Q: What does HSE06 on r²SCAN geometries give for an O atom (bonded to 1 In and 2 Ga at 1.84 to 2.09 Å) in indium gallium oxide (amorphous, 1 In per 5 Ga) (defect-free, quenched sample 6) (remark: such values missed their lab check; a learned potential made the glass)?
A: The nuclear quadrupole coupling constant C_Q of ¹⁷O is 6.07 MHz.

Q: What does r²SCAN give for an O atom (bonded to 4 Zn; 2.96 Å from the defect) at interstitial H (charge -1; as H on metal; nearest metals Zn at 1.6 Å, Zn at 1.8 Å, Ga at 3.2 Å, Ga at 3.4 Å and Zn at 3.5 Å) in gallium zinc oxide (amorphous, 1 Ga per 2 Zn) (remark: such values missed their lab check; a learned potential made the glass; usually not the lowest form at this charge; includes a lasting rearrangement of the glass)?
A: The nuclear quadrupole coupling constant C_Q of ¹⁷O is -1.72 MHz and the asymmetry parameter η of the electric field gradient tensor is 0.49.

Task: estimate the r²SCAN result for an O atom (bonded to 3 In; 3.47 Å from the defect) at an O vacancy (charge 0; the missing O was bonded to 2 In and 1 Ga; nearest metals In at 1.9 Å, In at 2.1 Å, Ga at 2.2 Å, In at 3.6 Å and In at 3.6 Å) in indium gallium oxide (amorphous, 2 In per 1 Ga) (remark: such values missed their lab check; a learned potential made the glass; it may ionize in a larger cell).
Answer: nuclear quadrupole coupling constant C_Q of ¹⁷O 4.20 MHz and asymmetry parameter η of the electric field gradient tensor 0.77

Q: What does r²SCAN give for an O atom (bonded to 1 In, 1 Ga and 2 Zn; 3.32 Å from the defect) at an O vacancy (charge +2; the missing O was bonded to 1 In and 3 Zn; nearest metals Zn at 2.2 Å, Zn at 2.2 Å, Zn at 2.3 Å, In at 2.4 Å and Zn at 3.0 Å) in In-Ga-Zn oxide (amorphous, 1:3:6 metal atomic ratio) (remark: such values missed their lab check; a learned potential made the glass; includes a lasting rearrangement of the glass)?
A: The nuclear quadrupole coupling constant C_Q of ¹⁷O is 2.10 MHz and the asymmetry parameter η of the electric field gradient tensor is 0.61.

Q: What does LAK on r²SCAN geometries give for an O atom (bonded to 3 In; 2.68 Å from the defect) at an O vacancy holding one H (charge -1; as H on metal; the missing O was bonded to 3 In; nearest metals In at 1.8 Å, In at 2.2 Å, In at 2.2 Å, In at 2.9 Å and In at 3.6 Å) in In-Ga-Zn oxide (amorphous, 10:1:1 metal atomic ratio) (remark: such values missed their lab check; a learned potential made the glass; it may ionize in a larger cell; metals trap two of the electrons, and in HSE06 such forms are almost never as stable as charge +1)?
A: The nuclear quadrupole coupling constant C_Q of ¹⁷O is -2.56 MHz.

Task: estimate the r²SCAN result for an O atom (bonded to 2 In and 1 Ga; 3.28 Å from the defect) at interstitial H (charge -1; as a hydroxyl; nearest metals Ga at 2.5 Å, In at 2.7 Å, In at 2.9 Å, In at 2.9 Å and In at 3.0 Å) in In-Ga-Zn oxide (amorphous, 3:2:1 metal atomic ratio) (remark: such values missed their lab check; a learned potential made the glass; it may ionize in a larger cell; metals trap two of the electrons, and in HSE06 such forms are almost never as stable as charge +1; includes a lasting rearrangement of the glass).
Answer: nuclear quadrupole coupling constant C_Q of ¹⁷O 4.38 MHz and asymmetry parameter η of the electric field gradient tensor 0.53

Task: estimate the r²SCAN result for an O atom (bonded to 1 Ga and 2 Zn at 1.83 to 1.89 Å) in In-Ga-Zn oxide (amorphous, 2:3:1 metal atomic ratio) (defect-free, quenched sample 6) (remark: such values missed their lab check; a learned potential made the glass).
Answer: nuclear quadrupole coupling constant C_Q of ¹⁷O 4.67 MHz and asymmetry parameter η of the electric field gradient tensor 0.44

Task: estimate the HSE06 on r²SCAN geometries result for an O atom (bonded to 3 In and 1 Zn; 3.84 Å from the defect) at interstitial H (charge +1; as a hydroxyl; nearest metals Ga at 2.3 Å, Ga at 2.6 Å, In at 2.8 Å, Zn at 2.9 Å and In at 3.0 Å) in amorphous InGaZnO4 (cooled at 3 K/ps) (remark: such values missed their lab check; a learned potential made the glass; includes a lasting rearrangement of the glass; the sign means little, as η is near 1).
Answer: nuclear quadrupole coupling constant C_Q of ¹⁷O -2.02 MHz

Q: What does HSE06 on r²SCAN geometries give for an O atom (bonded to 3 In and 1 Ga at 2.04 to 2.27 Å) in indium gallium oxide (amorphous, 3 In per 1 Ga) (defect-free, quenched sample 5) (remark: such values missed their lab check; a learned potential made the glass; the sign means little, as η is near 1)?
A: The nuclear quadrupole coupling constant C_Q of ¹⁷O is -2.19 MHz.

Q: What does HSE06 on r²SCAN geometries give for an O atom (neighbours Ga at 1.95 Å (which has 5 O), Ga at 2.10 Å (5 O), In at 2.14 Å (5 O), In at 2.17 Å (6 O); 2.45 Å from the defect) at an O vacancy (charge 0; the missing O was bonded to 1 In, 2 Ga and 1 Zn; nearest metals Ga at 1.5 Å, Zn at 1.7 Å, Ga at 2.3 Å, In at 2.3 Å and Ga at 3.5 Å) in In-Ga-Zn oxide (amorphous, 1:4:1 metal atomic ratio) (remark: such values missed their lab check; a learned potential made the glass)?
A: The nuclear quadrupole coupling constant C_Q of ¹⁷O is -2.38 MHz and the asymmetry parameter η of the electric field gradient tensor is 0.43.

Task: estimate the r²SCAN result for an O atom (bonded to 3 In; to 4 In without the defect; 2.51 Å from the defect) at an O vacancy holding two H (charge +2; as one H on metal and a hydroxyl; the missing O was bonded to 4 In; nearest metals In at 2.0 Å, In at 2.3 Å, In at 2.4 Å, In at 2.9 Å and In at 4.0 Å) in am-In2O3 (remark: such values missed their lab check; a learned potential made the glass).
Answer: nuclear quadrupole coupling constant C_Q of ¹⁷O 4.95 MHz and asymmetry parameter η of the electric field gradient tensor 0.22

Task: estimate the HSE06 on r²SCAN geometries result for an O atom (bonded to 2 Ga and 1 Zn; 2.55 Å from the defect) at an O vacancy with one H 2.3 Å away (charge -1; as H on metal; the missing O was bonded to 2 Ga and 1 Zn; the metals nearest to the vacant site are Zn at 1.2 Å, Ga at 1.7 Å, Ga at 2.5 Å, Ga at 3.0 Å and Ga at 3.1 Å) in gallium zinc oxide (amorphous, 2 Ga per 1 Zn) (remark: such values missed their lab check; a learned potential made the glass; metals trap two of the electrons).
Answer: nuclear quadrupole coupling constant C_Q of ¹⁷O 5.38 MHz

Q: What does r²SCAN give for an O atom (bonded to 2 Ga at 1.77 Å) in gallium zinc oxide (amorphous, 5 Ga per 1 Zn) (defect-free, quenched sample 3) (remark: such values missed their lab check; a learned potential made the glass)?
A: The nuclear quadrupole coupling constant C_Q of ¹⁷O is 5.39 MHz and the asymmetry parameter η of the electric field gradient tensor is 0.50.

Task: estimate the r²SCAN result for an O atom (bonded to 2 In and 2 Zn; 2.67 Å from the defect) at an O vacancy (charge 0; the missing O was bonded to 2 In, 1 Ga and 1 Zn; nearest metals Zn at 1.5 Å, Ga at 1.6 Å, In at 2.7 Å, In at 2.7 Å and Zn at 3.2 Å) in amorphous In-Ga-Zn oxide (In:Ga:Zn = 2:1:2) (remark: such values missed their lab check; a learned potential made the glass; the sign means little, as η is near 1).
Answer: nuclear quadrupole coupling constant C_Q of ¹⁷O -1.56 MHz and asymmetry parameter η of the electric field gradient tensor 0.96

Q: What does LAK on r²SCAN geometries give for an O atom (bonded to 3 In and 1 Zn; 3.46 Å from the defect) at interstitial H (charge -1; as a hydroxyl; nearest metals Zn at 2.2 Å, In at 2.3 Å, In at 2.6 Å, In at 2.8 Å and In at 3.4 Å) in indium zinc oxide (amorphous, 5 In per 1 Zn) (remark: such values missed their lab check; a learned potential made the glass; it may ionize in a larger cell; metals trap two of the electrons, and in HSE06 such forms are almost never as stable as charge +1)?
A: The nuclear quadrupole coupling constant C_Q of ¹⁷O is -1.07 MHz.

Q: What does LAK on r²SCAN geometries give for an O atom (bonded to 1 In, 1 Ga and 2 Zn; 2.83 Å from the defect) at an O vacancy holding two H (charge 0; as two H on metals; the missing O was bonded to 1 In, 1 Ga and 1 Zn; nearest metals Zn at 1.8 Å, Ga at 2.1 Å, In at 2.6 Å, Ga at 3.1 Å and Ga at 3.2 Å) in In-Ga-Zn oxide (amorphous, 1:2:1 metal atomic ratio) (remark: such values missed their lab check; a learned potential made the glass)?
A: The nuclear quadrupole coupling constant C_Q of ¹⁷O is 2.67 MHz.

Task: estimate the LAK on r²SCAN geometries result for an O atom (bonded to 3 In and 1 Ga; 3.20 Å from the defect) at an O vacancy with one H 2.8 Å away (charge -1; as H on metal; the missing O was bonded to 2 In, 1 Ga and 1 Zn; the metals nearest to the vacant site are In at 1.5 Å, In at 2.1 Å, Zn at 2.2 Å, Ga at 2.2 Å and Ga at 3.4 Å) in amorphous In-Ga-Zn oxide (In:Ga:Zn = 3:1:2) (remark: such values missed their lab check; a learned potential made the glass; metals trap two of the electrons, and in HSE06 such forms are almost never as stable as charge +1).
Answer: nuclear quadrupole coupling constant C_Q of ¹⁷O -2.73 MHz

Q: What does HSE06 on r²SCAN geometries give for an O atom (bonded to 2 In and 1 Ga at 1.88 to 2.32 Å) in indium gallium oxide (amorphous, 1 In per 1 Ga) (defect-free, quenched sample 7) (remark: such values missed their lab check; a learned potential made the glass)?
A: The nuclear quadrupole coupling constant C_Q of ¹⁷O is 7.45 MHz.

Task: estimate the r²SCAN result for an O atom (bonded to 4 Zn; 2.62 Å from the defect) at interstitial H (charge +1; as a hydroxyl; nearest metals Zn at 2.4 Å, Zn at 2.4 Å, Zn at 2.5 Å, Zn at 2.6 Å and Zn at 2.8 Å) in gallium zinc oxide (amorphous, 1 Ga per 5 Zn) (remark: such values missed their lab check; a learned potential made the glass; includes a lasting rearrangement of the glass).
Answer: nuclear quadrupole coupling constant C_Q of ¹⁷O 2.27 MHz and asymmetry parameter η of the electric field gradient tensor 0.57

Q: What does HSE06 on r²SCAN geometries give for an O atom (bonded to 4 In; 2.78 Å from the defect) at an O vacancy holding two H (charge 0; as two H on metals; the missing O was bonded to 4 In; nearest metals In at 1.9 Å, In at 2.1 Å, In at 2.4 Å, In at 2.6 Å and In at 3.4 Å) in indium zinc oxide (amorphous, 2 In per 1 Zn) (remark: such values missed their lab check; a learned potential made the glass)?
A: The nuclear quadrupole coupling constant C_Q of ¹⁷O is -2.68 MHz.

Q: What does r²SCAN give for an O atom (bonded to 1 In and 2 Ga; 3.61 Å from the defect) (the higher in coupling of 2 such) at an O vacancy with one H 2.7 Å away (charge -1; as H on metal; the missing O was bonded to 1 In and 2 Ga; the metals nearest to the vacant site are Ga at 0.8 Å, In at 2.3 Å, Ga at 2.8 Å, Ga at 3.2 Å and Ga at 3.5 Å) in indium gallium oxide (amorphous, 1 In per 2 Ga) (remark: such values missed their lab check; a learned potential made the glass; metals trap two of the electrons, and in HSE06 such forms are almost never as stable as charge +1)?
A: The nuclear quadrupole coupling constant C_Q of ¹⁷O is 6.05 MHz and the asymmetry parameter η of the electric field gradient tensor is 0.16.

Task: estimate the r²SCAN result for an O atom (bonded to 4 In; to 3 In and 1 Ga without the defect; 2.18 Å from the defect) at an O vacancy with one H 2.8 Å away (charge -1; as H on metal; the missing O was bonded to 3 In and 1 Ga; the metals nearest to the vacant site are Ga at 1.4 Å, In at 2.0 Å, In at 2.5 Å, In at 3.6 Å and Ga at 3.9 Å) in In-Ga-Zn oxide (amorphous, 3:1:1 metal atomic ratio) (remark: such values missed their lab check; a learned potential made the glass; metals trap two of the electrons, and in HSE06 such forms are almost never as stable as charge +1).
Answer: nuclear quadrupole coupling constant C_Q of ¹⁷O 3.48 MHz and asymmetry parameter η of the electric field gradient tensor 0.75

Task: estimate the LAK on r²SCAN geometries result for an O atom (bonded to 2 In and 2 Zn; to 2 In and 1 Zn without the defect; 2.90 Å from the defect) at an O vacancy holding two H (charge +2; as one H on metal and a hydroxyl; the missing O was bonded to 3 In and 1 Zn; nearest metals In at 2.1 Å, In at 2.3 Å, Zn at 2.3 Å, In at 2.6 Å and Ga at 3.3 Å) in In-Ga-Zn oxide (amorphous, 4:1:1 metal atomic ratio) (remark: such values missed their lab check; a learned potential made the glass; the sign means little, as η is near 1).
Answer: nuclear quadrupole coupling constant C_Q of ¹⁷O -2.10 MHz

Task: estimate the r²SCAN result for an O atom (bonded to 2 In and 1 Ga; to 1 In and 1 Ga without the defect; 3.42 Å from the defect) at an O vacancy (charge 0; the missing O was bonded to 1 In and 2 Ga; nearest metals In at 1.6 Å, Ga at 1.7 Å, Ga at 2.2 Å, Zn at 3.4 Å and Zn at 3.5 Å) in In-Ga-Zn oxide (amorphous, 2:1:1 metal atomic ratio) (remark: such values missed their lab check; a learned potential made the glass).
Answer: nuclear quadrupole coupling constant C_Q of ¹⁷O 3.75 MHz and asymmetry parameter η of the electric field gradient tensor 0.33

Q: What does r²SCAN give for an O atom (bonded to 1 Ga and 2 Zn; to 1 In, 1 Ga and 2 Zn without the defect; 3.04 Å from the defect) at two interstitial H from a split H2 (charge 0; as one H on metal and a hydroxyl; the metals nearest to either H are Zn at 1.7 Å, Zn at 1.8 Å, Zn at 2.2 Å, In at 2.6 Å and In at 2.8 Å) in In-Ga-Zn oxide (amorphous, 2:1:3 metal atomic ratio) (remark: such values missed their lab check; a learned potential made the glass)?
A: The nuclear quadrupole coupling constant C_Q of ¹⁷O is 1.96 MHz and the asymmetry parameter η of the electric field gradient tensor is 0.70.

Task: estimate the r²SCAN result for an O atom (neighbours Zn at 1.93 Å (which has 4 O), Zn at 1.95 Å (4 O), Zn at 1.99 Å (4 O), Zn at 2.04 Å (3 O); 2.34 Å from the defect) at an O vacancy holding one H (charge -1; as H on metal; the missing O was bonded to 1 In and 3 Zn; nearest metals Zn at 1.6 Å, Zn at 1.9 Å, In at 2.1 Å, Zn at 2.5 Å and Zn at 3.1 Å) in indium zinc oxide (amorphous, 1 In per 5 Zn) (remark: such values missed their lab check; a learned potential made the glass; it may ionize in a larger cell; metals trap two of the electrons, and in HSE06 such forms are almost never as stable as charge +1).
Answer: nuclear quadrupole coupling constant C_Q of ¹⁷O -1.35 MHz and asymmetry parameter η of the electric field gradient tensor 0.53

Task: estimate the LAK on r²SCAN geometries result for an O atom (bonded to 2 Ga and 1 Zn; 2.68 Å from the defect) at interstitial H (charge -1; as H on metal; nearest metals Ga at 1.6 Å, Ga at 2.5 Å, Zn at 2.7 Å, Ga at 2.8 Å and Zn at 3.0 Å) in gallium zinc oxide (amorphous, 1 Ga per 1 Zn) (remark: such values missed their lab check; a learned potential made the glass; usually not the lowest form at this charge; includes a lasting rearrangement of the glass; the sign means little, as η is near 1).
Answer: nuclear quadrupole coupling constant C_Q of ¹⁷O -5.26 MHz